{"compound": "GaScAlN2P", "space_group": "Cm, no. 8", "method": "PET-OMAD-S (machine-learned potential)", "Voigt–Reuss–Hill shear modulus [GPa]": 45.09, "Young's modulus (Voigt–Reuss–Hill average) [GPa]": 120.2, "max. Γ phonon freq. (computed cell) [cm-1]": 687.6, "Poisson's ratio (Hill)": 0.333, "longitudinal acoustic velocity (polycrystalline average) [km/s]": 6.952, "polycrystalline transverse sound velocity [km/s]": 3.478}
{"compound": "InAlS3", "space_group": "C2/m, no. 12", "method": "r2SCAN+D3(BJ)", "ΔHf [eV/atom]": -1.0}
{"compound": "Zr3NO", "space_group": "R-3", "system": "(0001) surface, 10.4 Å film", "method": "HISS", "calculated energy gap [eV]": 0.0}
{"compound": "Cs2YbBr4", "space_group": "I4/mmm", "method": "DFT (PBEsol)", "volume [A^3/atom]": 39}